DFT results

According to r2SCAN+rVV10, the band of the Si-O stretch of OH bonded to Si (one mode per cell) at the reacting site before the step O-H* + MoO2Cl2 → O-MoO2Cl* + HCl on Si(100)-(2×1), with one OH and one H on each dimer, and every OH on the same side of the row (1.2 nm² cell) has a bond length averaged over the stretching bonds of 1.667 angstrom and an axial component of the bond's Cartesian interatomic force constant of 23.4 eV/Å².
At the rev-vdW-DF2 level, the band of the antisymmetric C-H stretch of CH3 bonded to N (the 3rd highest in wavenumber of 3 such; 2 modes per cell) at the reacting site after the step O-H* + O-Hf(C5H5)(NMe2)2* → (O)2Hf(C5H5)(NMe2)* + HNMe2 (earlier: HfCp(NMe2)3 binds at O-H and loses NMe2 as HNMe2) on amorphous SiO2 with 4.1 OH per nm² (1.5 nm² cell) (remark: one small patch, and a learned potential made the glass; the product may have lower forms) shows a bond length averaged over the stretching bonds of 1.107 angstrom.
At the DFT (PBEsol) level, the band of the N-H stretch of weakly hydrogen-bonded NH bonded to two Si (one mode per cell) at the reacting site before the step N-H* + SiMe2(NMe2)2 → N-SiMe(NMe2)2* + CH4 on β-Si3N4(0001) with 6.0 NH2 and 6.0 NH per nm² (1.5 nm² cell) shows a bond length averaged over the stretching bonds of 1.040 angstrom.